Calculated properties

DFT-r2SCAN predicts that an extra Ni atom in amorphous SiOₓ with x = 1.5 (charge 0, mean over cells' lowest sites) (remark: this method missed its lab check; the glass is a bond-switching model) has a distance from Ni to its nearest atom of 2.11 Å.
DFT-r2SCAN predicts that an interstitial Ni atom in densified a-SiO2 (charge +1, mean over cells' lowest sites) (remark: this method missed its lab check; the glass is a bond-switching model) has a distance from Ni to its nearest atom of 2.02 Å.
DFT-r2SCAN predicts that interstitial Ni in amorphous Hf2Si2O5N2 (charge 0, mean over cells' lowest sites) (remark: this method missed its lab check; a learned potential made the glass) has a distance from Ni to its nearest atom of 1.89 Å.